Simulation summary

RPBE on r2SCAN+rVV10 geometries run on Li adatom on pristine freestanding monolayer h-BN (remark: not checked against measurements) finished: out-of-plane migration barrier through the layer from the landing site = 6.64 eV
HSE06+rVV10 on r2SCAN+rVV10 geometries run on single Mn atom on freestanding pristine monolayer 1H-MoSe2 (remark: not checked against measurements; assumes that the spin changes freely) finished: out-of-plane migration barrier through the layer from the landing site = 1.53 eV
HSE06+rVV10 on r2SCAN+rVV10 geometries run on single Zn atom on bicrystalline freestanding monolayer h-BN, 21.8° tilt boundary, 5-7 ring structure with B-B bonds (remark: not checked against measurements) finished: activation energy for passing through the sheet from above, starting from the landing site = 5.14 eV, Ea for penetration of the sheet from below, from the landing site = 5.14 eV
HSE06+rVV10 on r2SCAN+rVV10 geometries run on single Zr atom on free-standing graphene with a four-atom hole made by removing one C and the three atoms bonded to it, whose 6 rim atoms each carry one H (remark: not checked against measurements; assumes that the spin changes freely; leaving the opening costs more) finished: out-of-plane migration barrier through the layer from the landing site = 0.14 eV, out-of-plane migration barrier through the layer, starting at the deepest site = 0.26 eV
RPBE on r2SCAN+rVV10 geometries run on lone gold adatom on suspended monolayer 1H-WS2 with a tungsten monovacancy (remark: not checked against measurements; may not be converged; leaving the opening costs more) finished: out-of-plane migration barrier through the layer from the landing site = 0.29 eV
RPBE-D3(0) on r2SCAN+rVV10 geometries run on one F atom on free-standing monolayer 1H-MoS2 with O in place of one S of the upper face (remark: r2SCAN+rVV10 missed the one such barrier measured; the atom probably desorbs more easily than it passes; partly strain, at r2SCAN+rVV10's lattice constant) finished: barrier to pass through the sheet from where it lands (from above) = 3.45 eV, barrier to pass through the sheet from where it lands (from below) = 3.45 eV
RPBE on r2SCAN+rVV10 geometries run on lone copper atom on a free-standing one-layer 1T-TiS2 membrane with one missing S atom in the top face (remark: not checked against measurements; assumes that the spin changes freely) finished: activation energy for passing through the sheet from above, starting from the landing site = 0.97 eV, Ea for penetration of the sheet from below, from the landing site = 1.39 eV
RPBE on rev-vdW-DF2 geometries run on lone sodium atom on a free-standing one-layer 1H-TaS2 membrane with one missing S atom in the top face (remark: not checked against measurements) finished: activation energy for passing through the sheet from above, starting from the landing site = 4.54 eV, Ea for penetration of the sheet from below, from the landing site = 4.64 eV
r2SCAN+rVV10 run on single K atom on bicrystalline freestanding monolayer h-BN, 21.8° tilt boundary, 5-7 ring structure with B-B bonds (remark: not checked against measurements) finished: activation energy for passing through the sheet from above, starting from the landing site = 8.29 eV, Ea for penetration of the sheet from below, from the landing site = 8.25 eV
r2SCAN+rVV10 run on lone Co adatom on a suspended 1T-PtSe2 sheet, one layer thick, with a single Pt vacancy (remark: not checked against measurements; may not be converged; a trap on the path costs more to leave; from below, a trap on the path costs more to leave) finished: activation energy for passing through the sheet from above, starting from the landing site = 0.09 eV, Ea for penetration of the sheet from below, from the landing site = 2.68 eV
r2SCAN+rVV10 run on lone Hf atom on a free-standing 1H-MoS2 sheet, one layer thick, with Nb substituting for one Mo (remark: not checked against measurements; a trap on the path costs more to leave; assumes that the spin changes freely) finished: out-of-plane migration barrier through the layer from the landing site = 2.79 eV
HSE06+rVV10 on r2SCAN+rVV10 geometries run on one Hf atom on free-standing monolayer 1T-PtSe2 with two Se vacancies, one in each face and as close as they can be (remark: not checked against measurements; a trap on the path costs more to leave) finished: out-of-plane migration barrier through the layer from the landing site = 1.13 eV